r²SCAN with HSE06 band edges predicts that GaSb (110) with a ScPt overlayer (remark: this method failed its lab check) has an electron injection barrier of 0.29 eV and a hole injection barrier of 0.25 eV.

HSE06 gives C in place of N at the interface of Pt(311) on GaN(10-10) (2.02×10¹⁴ per cm²) (remark: a coarse k-mesh; this method puts another site lower; an idealized interface; the same calculation in r2SCAN failed its lab check on Si and Ge) an electron Schottky barrier height shift, doped minus undoped of 0.20 eV.

r²SCAN+rVV10 with HSE06 band edges predicts that WSi2N4 monolayer in contact with Pt (111) (remark: this method failed a lab check: a barrier's change between two contacts, against spectra) has an electron injection barrier of 2.014 eV and a hole injection barrier of 0.681 eV.

r²SCAN+rVV10 predicts that Ag (111) bonded to Si-ended Ti3SiC2 (0001) (312 MAX structure) has a separation work of 2.24 J/m^2, a Wad (capped at 2γ_metal) of 2.24 J/m^2, an angle of contact of 36 ° and an equilibrium interfacial distance d0 of 2.16 Å.

r²SCAN+rVV10 gives Pm-3m ScPt3(111) on P6/mmm ZrB2(0001) an ideal work of separation (W_sep) of 5.30 J/m^2, a minimum atom–atom distance between film and substrate of 2.23 Å and a contact potential across the interface of -1.19 eV.

r²SCAN with HSE06's opening predicts that amorphous SiO2/largely crystalline HfO2 with a mixed oxide layer of 50% P and 50% Zr (remark: a learned potential made the glass) has a calculated slab bandgap of 4.984 eV.

r²SCAN predicts that amorphous Al0.5Y0.5O1.09N0.27 on GaN (remark: a learned potential made the glass) has a dielectric film density of 4.065 g/cm3 and an ion-clamped dielectric constant of the insulator of 3.612.

r²SCAN+rVV10 predicts that the LaN (100)/YScO3 (100) interface has an ideal work of separation (W_sep) of 1.04 J/m^2, a minimum atom–atom distance between film and substrate of 2.26 Å and an interface dipole of -0.70 eV.

r²SCAN with HSE06 band edges predicts that MgRu on amorphous HfO2 (remark: a learned potential made the glass; doubtful) has a hole injection barrier of 4.518 eV.

dielectric-dependent PBE0 predicts that a-AlTaO4/4H-SiC (remark: a learned potential made the glass) has a calculated forbidden gap width of the dielectric of 6.361 eV.

r²SCAN+rVV10 with HSE06 band edges gives Fm-3m Fe3Si(110) on Pbam PbZrO3(001) (remark: this method failed a lab check: a barrier's change between two metals on one substrate) an electron injection barrier of 0.86 eV and a hole injection barrier of 2.68 eV.

r²SCAN gives NiSi2 on 6H-SiC(0001) an interfacial energy of 1.60 J/m^2.

r²SCAN predicts that the Sn3Ta/a-SiO2 interface (remark: a learned potential made the glass) has a Φm,eff of 4.349 eV, a metal work function after separation from the dielectric of 4.322 eV and an unrelaxed interfacial separation energy per unit area of 0.066 J/m^2.

r²SCAN+rVV10 with HSE06 band edges predicts that a TmMg (100) contact to SrHCl (001) (remark: this method failed a lab check: a barrier's change between two metals on one substrate; 4f levels left out) has an electron injection barrier of 0.66 eV and a hole injection barrier of 4.39 eV.

r²SCAN+rVV10 predicts that P42/mnm MoO2(101) on P63/mmc Na3P(0001) (remark: this method failed a lab check: work of separation) has an ideal work of separation (W_sep) of 0.95 J/m^2.

r²SCAN+rVV10 predicts that the SrIn2O4 (001)/AlInAs2 (112) [zincblende (110)] interface has an ideal work of separation (W_sep) of 1.11 J/m^2, a minimum atom–atom distance between film and substrate of 1.73 Å and an interface dipole of -1.14 eV.